MnIr2 (space group Cm) / r2SCAN meta-GGA / G 136 GPa / Young's modulus 347 GPa / Poisson ratio (ν) 0.27 / density 17.4 g cm⁻³ / bulk modulus B 252 GPa / elastic anisotropy (universal index) 0.20
CaAg$_{12}$ (space group I4/mmm, tetragonal) / r2SCAN meta-GGA / G 23.4 GPa / Young's modulus 64.4 GPa / Poisson ratio (ν) 0.38 / density 8.96 g cm⁻³ / bulk modulus B 87.2 GPa / elastic anisotropy (universal index) 0.64